DFT results

- TlCaVBr6 (C2/c): r2SCAN+U+rVV10 effective valence band density of states (300 K) 1.5e+19 per cm³, spacing between the uppermost valence band and the next one of like spin 0.27 eV, ΔE to VB top of opposite spin 0.00 eV
- YCeCl$_{5}$ (#11): r2SCAN+U effective valence band density of states (300 K) 3.6e+20 per cm³, spacing between the uppermost valence band and the next one of like spin 0.00 eV
- MoKRb$_{2}$F$_{6}$ (#225): r2SCAN+U effective valence band density of states (300 K) 3.2e+21 per cm³, spacing between the uppermost valence band and the next one of like spin 0.00 eV
- ZnVO3 (Cmcm): r2SCAN+U effective valence band density of states (300 K) 1.2e+21 per cm³, spacing between the uppermost valence band and the next one of like spin 0.00 eV, ΔE to VB top of opposite spin 1.09 eV
- PuAgH$_{2}$Br$_{8}$ (#2): r2SCAN+rVV10 effective valence band density of states (300 K) 1.3e+20 per cm³, spacing between the uppermost valence band and the next one of like spin 0.08 eV, ΔE to VB top of opposite spin 0.06 eV
- CrRaF$_{6}$ (#12): r2SCAN+U effective valence band density of states (300 K) 2.9e+20 per cm³, spacing between the uppermost valence band and the next one of like spin 0.04 eV, ΔE to VB top of opposite spin 1.27 eV
- CoPbK$_{2}$O$_{4}$ (#82): r2SCAN+U effective valence band density of states (300 K) 2.5e+20 per cm³, spacing between the uppermost valence band and the next one of like spin 0.33 eV, ΔE to VB top of opposite spin 0.03 eV
- CaEuO$_{2}$H$_{2}$Br$_{2}$ (#156): DFT-r2SCAN effective valence band density of states (300 K) 1.1e+21 per cm³, spacing between the uppermost valence band and the next one of like spin 0.02 eV
- Ce$_{2}$Br$_{5}$ (#11): r2SCAN+U effective valence band density of states (300 K) 1.1e+20 per cm³, spacing between the uppermost valence band and the next one of like spin 0.00 eV
- Mn$_{9}$P$_{8}$O$_{32}$ (#2): r2SCAN+U effective valence band density of states (300 K) 6.8e+20 per cm³, spacing between the uppermost valence band and the next one of like spin 1.07 eV, ΔE to VB top of opposite spin 0.50 eV
- LiCe2ScS5 (Cmc21): DFT-r2SCAN effective valence band density of states (300 K) 6.2e+20 per cm³, spacing between the uppermost valence band and the next one of like spin 0.00 eV, ΔE to VB top of opposite spin 0.99 eV
- NpSe4Cl6 (P-1): r2SCAN+rVV10 effective valence band density of states (300 K) 4.2e+20 per cm³, spacing between the uppermost valence band and the next one of like spin 0.00 eV, ΔE to VB top of opposite spin 0.89 eV